formula, symmetry, method, magnetic moment per atom [μB per atom]
BaAl₂Sn₂, No. 62, DFT (r2SCAN), 0.00
Sr₈PbZn₁₅O₂₄, No. 25, hybrid DFT (HSE06), 0.00
HfZr2TiFe6Al2, P3m1, DFT (r2SCAN), 0.00
Sc3Ti3N5, C2/m, DFT (PBEsol), 0.00
Cr3B7O13Br, F-43c, r2SCAN+U, 0.00
LaNb3O6, P-62m, DFT (r2SCAN), 0.00
Ti₄CuAu₃, No. 25, DFT (PBEsol), 0.00
K₆MnSe₄, No. 186, r2SCAN+rVV10, 0.00